Calculations on CaRu₂P₂ (space group I4/mmm, #139) with PBEsol yield an atomic volume of 15.7 Å^3/atom.